Computed values

Crystal & System & Theory & Remark & Result \\
\hline
oxidative reaction between the HO$_{2}$⁻ ion and the Si–H bond of SiH(SiH$_{3}$)$_{2}$–H (a molecular model of silicon) in aqueous medium & 6 extra explicit H2O, [etchant] = 1 M, multistep oxidation pathway & ωB97M-V/SMD//B3LYP-D4 & this method missed its lab check; the change with temperature is unreliable & Gibbs energy barrier at 80 °C (largest rise from the reactants or any minimum reached first) 96.3 kJ/mol; log10 of the Eyring rate per bond in s⁻¹ (80 °C, 1 mol/L of etchant) -1.4 \\
Si-Ge bond oxidation in an aqueous medium with HO$_{2}$⁻ as the oxidant (SiGe represented by a Si(GeH$_{3}$)(SiH$_{3}$)(OH)-GeH$_{3}$ cluster) & 3 extra explicit H2O, [etchant] = 1 M, multistep oxidation pathway & ωB97M-V/SMD//B3LYP-D4 & this method missed its lab check; the change with temperature is unreliable; ωB97M-V's barriers for Ge and SiGe are far above those from measured etch rates & Gibbs energy barrier at 80 °C (largest rise from the reactants or any minimum reached first) 33.1 kJ/mol; log10 of the Eyring rate per bond in s⁻¹ (80 °C, 1 mol/L of etchant) 8.0 \\
the aqueous cleavage of the W-N bond of WO2(OH)-NHWO2OH (a cluster model of the oxidised surface of a nitride of W) by HF & 3 further explicit waters, etchant at 1 mol/L, a path on which the metal first binds the new group & ωB97M-V/SMD//B3LYP-D4 & this method missed its lab check; the change with temperature is unreliable; the metal has fewer neighbors than in many solids, so may react far more easily than its film; the metal may hold too few waters; ωB97M-V's barriers on metals are below measured ones; forms with a further bridge, which can be much lower, were left out & Gibbs energy barrier at 80 °C (largest rise from the reactants or any minimum reached first) 7.2 kJ/mol; log10 of the Eyring rate per bond in s⁻¹ (80 °C, 1 mol/L of etchant) 11.8 \\
aqueous cleavage of the Si-O bond of Si(OH)3-OC2H5 (a cluster model of deposited SiO2) by HF with H3O⁺ & 1 M pre-complexed etchant, +3 explicit H2O, associative route & ωB97M-V/SMD//B3LYP-D4 & this method missed its lab check; the change with temperature is unreliable & Gibbs energy barrier at 80 °C (largest rise from the reactants or any minimum reached first) 71.5 kJ/mol; log10 of the Eyring rate per bond in s⁻¹ (80 °C, 1 mol/L of preassociated etchant) 2.3 \\
wet-etch step in which F⁻(aq) cleaves the Si-Si bond of Si(OH)$_{3}$-Si(SiH$_{3}$)(GeH$_{3}$)$_{2}$ (cluster model of SiGe) & 3 added explicit waters, c(etchant) = 1 mol/L, along the associative path & ωB97M-V/SMD//B3LYP-D4 & this method missed its lab check; the change with temperature is unreliable & Gibbs energy barrier at 80 °C (largest rise from the reactants or any minimum reached first) 49.0 kJ/mol; log10 of the Eyring rate per bond in s⁻¹ (80 °C, 1 mol/L of etchant) 5.6 \\
aqueous acid attack by H$_{3}$O⁺ on cluster-modeled SiO$_{2}$ (Si(OH)$_{2}$F-OSi(OH)$_{3}$) with hydrolytic Si-O bond rupture & 6 added explicit waters, c(etchant) = 1 mol/L, along the associative path & ωB97M-V/SMD//B3LYP-D4 & this method missed its lab check; the change with temperature is unreliable; probably too high, as the hydronium must stay beside the bond & Gibbs energy barrier at 80 °C (largest rise from the reactants or any minimum reached first) 69.3 kJ/mol; log10 of the Eyring rate per bond in s⁻¹ (80 °C, 1 mol/L of etchant) 2.6; Gibbs energy barrier at 160 °C (largest rise from the reactants or any minimum reached first) 89.5 kJ/mol; log10 of the Eyring rate per bond in s⁻¹ (160 °C, 1 mol/L of etchant) 2.2 \\
breaking of the Ge-O bond in a cluster model of GeO$_{2}$, Ge(OH)$_{3}$-OGe(OH)$_{3}$, on reaction with OH⁻ in the aqueous phase & 1 extra explicit H2O, 1 M etchant, associative mechanism & ωB97M-V/SMD//B3LYP-D4 & this method missed its lab check; the change with temperature is unreliable; with so few waters the barrier may be far off & Gibbs energy barrier at 80 °C (largest rise from the reactants or any minimum reached first) 36.9 kJ/mol; log10 of the Eyring rate per bond in s⁻¹ (80 °C, 1 mol/L of etchant) 7.4 \\
nucleophilic cleavage of the Si–Br bond in Si(SiH$_{3}$)$_{3}$–Br (a cluster model for Si following a halogen etch) by the F⁻ anion in aqueous media & 2 added explicit waters, c(etchant) = 1 mol/L, along the associative path & ωB97M-V/SMD//B3LYP-D4 & this method missed its lab check; the change with temperature is unreliable; rough, as its top isn't a saddle & Gibbs energy barrier at 80 °C (largest rise from the reactants or any minimum reached first) 34.7 kJ/mol; log10 of the Eyring rate per bond in s⁻¹ (80 °C, 1 mol/L of etchant) 7.7 \\